Simulation summary

Formula & System & Functional & Remark & Result \\
\hline
amorphous gallium zinc oxide with an atomic Ga:Zn ratio of 1:2 & Zn atom (bonded to 4 O; 3.98 Å from the defect) at an O vacancy (charge +2; the missing O was bonded to 1 Ga and 2 Zn; nearest metals Zn at 2.4 Å, Ga at 2.4 Å, Zn at 3.0 Å, Zn at 3.2 Å and Zn at 3.5 Å) & DFT (r2SCAN) & such values missed their lab check; a learned potential made the glass & ⁶⁷Zn C_Q 27.9 MHz; EFG asymmetry parameter η 0.70 \\
non-crystalline In–Ga–Zn oxide with [In]:[Ga]:[Zn] = 1:1:2 & Zn atom (bonded to 4 O; 2.52 Å from the defect) at an O vacancy holding two H (charge +2; as one H on metal and a hydroxyl; the missing O was bonded to 1 In, 1 Ga and 2 Zn; nearest metals Zn at 2.0 Å, Zn at 2.0 Å, In at 2.2 Å, Ga at 2.4 Å and Zn at 3.4 Å) & LAK on r2SCAN geometries & such values missed their lab check; a learned potential made the glass & ⁶⁷Zn C_Q 17.9 MHz \\
non-crystalline In–Ga–Zn oxide with [In]:[Ga]:[Zn] = 2:1:2 & Zn atom (bonded to 4 O; 3.04 Å from the defect) at an O vacancy holding one H (charge -1; as H on metal; the missing O was bonded to 1 In, 1 Ga and 1 Zn; nearest metals Ga at 1.5 Å, Zn at 1.9 Å, In at 2.0 Å, Zn at 3.4 Å and Zn at 3.7 Å) & LAK on r2SCAN geometries & such values missed their lab check; a learned potential made the glass; it may ionize in a larger cell; metals trap two of the electrons, and in HSE06 such forms are almost never as stable as charge +1 & ⁶⁷Zn C_Q 15.4 MHz \\
amorphous indium zinc oxide with an atomic In:Zn ratio of 2:1 & Zn atom (bonded to 4 O; 4.00 Å from the defect) at an O vacancy (charge 0; the missing O was bonded to 4 In; nearest metals In at 1.4 Å, In at 2.0 Å, In at 2.4 Å, In at 2.8 Å and Zn at 3.7 Å) & HSE06 on r2SCAN geometries & such values missed their lab check; a learned potential made the glass & ⁶⁷Zn C_Q 22.2 MHz \\
amorphous In-Zn oxide (In:Zn = 1:3) & Zn atom (neighbours O at 1.96, 2.05 and 2.08 Å; H at 1.75 Å; nearest metal Zn at 2.86 Å; 1.75 Å from the defect) at an O vacancy holding two H (charge 0; as two H on metals; the missing O was bonded to 3 In and 1 Zn; nearest metals In at 1.7 Å, Zn at 2.3 Å, In at 2.4 Å, In at 2.7 Å and In at 3.6 Å) & HSE06 on r2SCAN geometries & such values missed their lab check; a learned potential made the glass & ⁶⁷Zn C_Q -21.8 MHz; EFG asymmetry parameter η 0.26 \\
amorphous gallium zinc oxide with an atomic Ga:Zn ratio of 1:5 & Zn atom (bonded to 4 O at 1.94 to 2.11 Å), defect-free quenched configuration #6 & HSE06 on r2SCAN geometries & such values missed their lab check; a learned potential made the glass & ⁶⁷Zn C_Q -19.2 MHz \\
amorphous Ga-Zn oxide (Ga:Zn = 1:1) & Zn atom (bonded to 3 O; to 4 O without the defect; 2.44 Å from the defect) at an O vacancy (charge +2; the missing O was bonded to 4 Zn; nearest metals Zn at 1.8 Å, Zn at 2.1 Å, Zn at 2.4 Å, Zn at 2.5 Å and Ga at 3.0 Å) & LAK on r2SCAN geometries & such values missed their lab check; a learned potential made the glass & ⁶⁷Zn C_Q 45.5 MHz \\
amorphous indium zinc oxide with an atomic In:Zn ratio of 1:5 & Zn atom (with a share of the trapped electrons; neighbours O at 1.96, 2.03 and 2.24 Å; nearest metal Zn at 2.52 Å; 1.94 Å from the defect) at an O vacancy holding one H (charge -1; as H on metal; the missing O was bonded to 1 In and 3 Zn; nearest metals Zn at 1.7 Å, Zn at 1.9 Å, In at 2.1 Å, Zn at 2.6 Å and Zn at 2.9 Å) & LAK on r2SCAN geometries & such values missed their lab check; a learned potential made the glass; it may ionize in a larger cell; metals trap two of the electrons, and in HSE06 such forms are almost never as stable as charge +1 & ⁶⁷Zn C_Q 19.2 MHz; EFG asymmetry parameter η 0.63 \\
amorphous indium zinc oxide with an atomic In:Zn ratio of 1:2 & Zn atom (bonded to 5 O at 1.98 to 2.19 Å), defect-free quenched configuration #3 & DFT (r2SCAN) & such values missed their lab check; a learned potential made the glass & ⁶⁷Zn C_Q -6.9 MHz; EFG asymmetry parameter η 0.63 \\
amorphous In-Ga-Zn oxide (In:Ga:Zn = 2:1:3) & Zn atom (bonded to 4 O; 3.32 Å from the defect) at an O vacancy (charge +2; the missing O was bonded to 3 In and 1 Zn; nearest metals In at 2.3 Å, In at 2.3 Å, In at 2.4 Å, Zn at 2.8 Å and Zn at 3.3 Å) & DFT (r2SCAN) & such values missed their lab check; a learned potential made the glass & ⁶⁷Zn C_Q 28.9 MHz; EFG asymmetry parameter η 0.81 \\
non-crystalline In–Ga–Zn oxide with [In]:[Ga]:[Zn] = 3:1:1 & Zn atom (bonded to 5 O; 4.00 Å from the defect) at an O vacancy holding one H (charge +1; as H on metal; the missing O was bonded to 1 In and 2 Ga; nearest metals Ga at 1.9 Å, Ga at 2.2 Å, In at 2.8 Å, In at 3.4 Å and In at 3.5 Å) & HSE06 on r2SCAN geometries & such values missed their lab check; a learned potential made the glass & ⁶⁷Zn C_Q -18.9 MHz \\
amorphous In-Ga-Zn oxide (In:Ga:Zn = 5:1:6) & Zn atom (bonded to 4 O; to 5 O without the defect; 3.73 Å from the defect) at interstitial H (charge +1; as a hydroxyl; nearest metals In at 2.6 Å, In at 2.7 Å, In at 2.7 Å, Zn at 2.9 Å and Ga at 2.9 Å) & LAK on r2SCAN geometries & such values missed their lab check; a learned potential made the glass; includes a lasting rearrangement of the glass & ⁶⁷Zn C_Q 24.5 MHz \\
amorphous indium zinc oxide with an atomic In:Zn ratio of 5:1 & Zn atom (bonded to 4 O at 1.91 to 2.04 Å), defect-free quenched configuration #4 & DFT (r2SCAN) & such values missed their lab check; a learned potential made the glass & ⁶⁷Zn C_Q 29.0 MHz; EFG asymmetry parameter η 0.12 \\
non-crystalline In–Ga–Zn oxide with [In]:[Ga]:[Zn] = 5:1:3 & Zn atom (bonded to 4 O at 1.98 to 2.05 Å), defect-free quenched configuration #5 & HSE06 on r2SCAN geometries & such values missed their lab check; a learned potential made the glass; the sign means little, as η is near 1 & ⁶⁷Zn C_Q 16.5 MHz \\
amorphous gallium zinc oxide with an atomic Ga:Zn ratio of 2:1 & Zn atom (bonded to 4 O; 2.54 Å from the defect) at interstitial H (charge +1; as a hydroxyl; nearest metals Zn at 2.4 Å, Zn at 2.5 Å, Ga at 2.6 Å, Zn at 2.7 Å and Ga at 3.0 Å) & LAK on r2SCAN geometries & such values missed their lab check; a learned potential made the glass; includes a lasting rearrangement of the glass & ⁶⁷Zn C_Q 16.3 MHz \\
amorphous gallium zinc oxide with an atomic Ga:Zn ratio of 5:1 & Zn atom (bonded to 4 O; 3.45 Å from the defect) at an O vacancy (charge 0; the missing O was bonded to 2 Ga and 1 Zn; nearest metals Ga at 1.3 Å, Zn at 1.8 Å, Ga at 2.4 Å, Ga at 2.9 Å and Zn at 3.5 Å) & LAK on r2SCAN geometries & such values missed their lab check; a learned potential made the glass & ⁶⁷Zn C_Q 10.3 MHz \\
non-crystalline In–Ga–Zn oxide with [In]:[Ga]:[Zn] = 1:3:6 & Zn atom (bonded to 3 O and 1 H; to 4 O without the defect; 1.76 Å from the defect) at an O vacancy holding two H (charge 0; as two H on metals; the missing O was bonded to 1 Ga and 3 Zn; nearest metals Ga at 1.6 Å, Zn at 2.1 Å, Zn at 2.2 Å, Zn at 2.7 Å and Zn at 3.4 Å) & HSE06 on r2SCAN geometries & such values missed their lab check; a learned potential made the glass & ⁶⁷Zn C_Q -25.5 MHz \\
non-crystalline In–Ga–Zn oxide with [In]:[Ga]:[Zn] = 3:2:1 & Zn atom (bonded to 4 O; 2.52 Å from the defect) at interstitial H (charge +1; as a hydroxyl; nearest metals Zn at 2.4 Å, Ga at 2.5 Å, Zn at 2.5 Å, In at 2.9 Å and In at 3.1 Å) & DFT (r2SCAN) & such values missed their lab check; a learned potential made the glass & ⁶⁷Zn C_Q 14.1 MHz; EFG asymmetry parameter η 0.85 \\
non-crystalline In–Ga–Zn oxide with [In]:[Ga]:[Zn] = 1:1:4 & Zn atom (bonded to 4 O at 1.94 to 2.02 Å) (the higher in coupling of 2 such), defect-free quenched configuration #6 & HSE06 on r2SCAN geometries & such values missed their lab check; a learned potential made the glass & ⁶⁷Zn C_Q 23.7 MHz \\
amorphous InGaZnO$_4$ generated with a cooling rate of 3 K/ps & Zn atom (bonded to 4 O; 2.91 Å from the defect) (the higher in coupling of 2 such) at an O vacancy with one H 3.6 Å away (charge -1; as H on metal; the missing O was bonded to 2 In and 1 Zn; the metals nearest to the vacant site are Zn at 1.4 Å, Ga at 1.5 Å, In at 2.4 Å, Zn at 2.9 Å and Zn at 3.5 Å) & LAK on r2SCAN geometries & such values missed their lab check; a learned potential made the glass; metals trap two of the electrons, and in HSE06 such forms are almost never as stable as charge +1 & ⁶⁷Zn C_Q 28.1 MHz \\
non-crystalline In–Ga–Zn oxide with [In]:[Ga]:[Zn] = 10:1:1 & Zn atom (bonded to 4 O; 3.70 Å from the defect) at an O vacancy holding two H (charge 0; as two H on metals; the missing O was bonded to 2 In and 1 Ga; nearest metals In at 1.8 Å, In at 2.1 Å, Ga at 2.9 Å, In at 3.2 Å and In at 3.5 Å) & HSE06 on r2SCAN geometries & such values missed their lab check; a learned potential made the glass & ⁶⁷Zn C_Q 17.5 MHz \\
non-crystalline In–Ga–Zn oxide with [In]:[Ga]:[Zn] = 1:3:2 & Zn atom (bonded to 5 O; 3.99 Å from the defect) at an O vacancy (charge 0; the missing O was bonded to 2 Ga and 1 Zn; nearest metals Ga at 1.5 Å, Ga at 1.5 Å, Zn at 2.0 Å, Ga at 2.9 Å and Zn at 3.5 Å) & DFT (r2SCAN) & such values missed their lab check; a learned potential made the glass & ⁶⁷Zn C_Q 20.5 MHz; EFG asymmetry parameter η 0.57 \\